Simulation summary

DFT (r2SCAN) run on ScPS [P4/nmm] finished: density = 3.59 g/cm³
DFT (r2SCAN) run on tetragonal Ba2AgAu4Sn3 intermetallic [P-4m2] finished: density = 9.82 g/cm³
DFT (r2SCAN) run on Sr2ZrTiO6 [P4mm] finished: density = 5.16 g/cm³
r²SCAN+rVV10 run on monoclinic Co2VTe3 (cobalt vanadium telluride) [P2_1/m] finished: density = 6.77 g/cm³
r²SCAN+rVV10 run on GaSiTe3 [C2/m] (remark: elastically unstable) finished: density = 5.18 g/cm³
DFT (r2SCAN) run on rhombohedral Zr3TaV8 intermetallic [R3m] finished: density = 7.26 g/cm³
DFT (r2SCAN) run on tetragonal AgPdRhF6 (silver palladium rhodium fluoride) [P4_2nm] finished: density = 5.63 g/cm³
DFT (r2SCAN) run on tetragonal MgAg2 intermetallic [I4/mmm] finished: density = 7.52 g/cm³
DFT (r2SCAN) run on BaInTaO5 [C2/c] (remark: elastically unstable) finished: density = 6.80 g/cm³
DFT (r2SCAN) run on Y6SbO12 [R-3] finished: density = 5.46 g/cm³
DFT (r2SCAN) run on orthorhombic LaCuP2 (lanthanum copper phosphide) [Fmm2] finished: density = 5.73 g/cm³
r²SCAN+U run on La2NiMnO6 [C2/m] finished: density = 6.95 g/cm³
r²SCAN+U run on monoclinic TiMoF6 (titanium molybdenum fluoride) [C2/m] finished: density = 3.40 g/cm³
DFT (r2SCAN) run on γ-Cu3Sn (remark: elastically unstable) finished: density = 9.13 g/cm³; vs measured: Cu3Sn (orthorhombic Cu3Ti type, Pmmn): density = 8.9 g/cm³
DFT (r2SCAN) run on monoclinic BaLaGaO4 (barium lanthanum gallium oxide) [P2_1/m] (remark: elastically unstable) finished: density = 5.71 g/cm³
DFT (r2SCAN) run on monoclinic In2Ga2Sn intermetallic [C2/m] finished: density = 6.71 g/cm³
DFT (r2SCAN) run on orthorhombic Pd3Bi2 intermetallic [Ibam] (remark: elastically unstable) finished: density = 11.9 g/cm³
DFT (r2SCAN) run on orthorhombic Ho3Ag4Sn4 intermetallic [Immm] finished: density = 9.24 g/cm³
DFT (r2SCAN) run on orthorhombic AuSb2P [Pmm2] finished: density = 8.49 g/cm³
DFT (r2SCAN) run on orthorhombic BaIn2Ga intermetallic [Amm2] (remark: elastically unstable) finished: density = 6.33 g/cm³
DFT (r2SCAN) run on monoclinic Ca(BF4)F [C2/c] (remark: elastically unstable) finished: density = 2.27 g/cm³
DFT (r2SCAN) run on LaAlO3 [I4/mcm] finished: density = 6.52 g/cm³; vs measured: LaAlO3 (pseudocubic perovskite, R-3c): density = 6.51 g/cm³ (single crystal, 298 K)
r²SCAN+rVV10 run on C4H6BCrF5N2 [C2/c] finished: density = 1.96 g/cm³
DFT (r2SCAN) run on tetragonal ordered Sr2MgW0.6Mo0.4O6 [I4/m] finished: density = 5.98 g/cm³
DFT (r2SCAN) run on Ti5TaRh4 [P4/mmm] (remark: elastically unstable) finished: density = 9.06 g/cm³
r²SCAN+U run on orthorhombic SrCuCo2F8 (strontium copper cobalt fluoride) [Cmmm] finished: density = 4.34 g/cm³
r²SCAN+rVV10 run on monoclinic C4H4ClN3 [P2_1/c] finished: density = 1.61 g/cm³
DFT (r2SCAN) run on rhombohedral La6HfO12 (lanthanum hafnium oxide) [R-3] finished: density = 6.45 g/cm³
r²SCAN+rVV10 run on orthorhombic CH3Cl3Sn [Pnma] finished: density = 2.61 g/cm³
DFT (r2SCAN) run on cubic Au6SiBi2 [Fm-3m] (remark: elastically unstable) finished: density = 14.6 g/cm³
DFT (r2SCAN) run on rhombohedral LaMg2Co9 intermetallic [R-3m] finished: density = 7.17 g/cm³
DFT (r2SCAN) run on orthorhombic Sc5In2Si2 (scandium indium silicide) [Cmce] finished: density = 4.43 g/cm³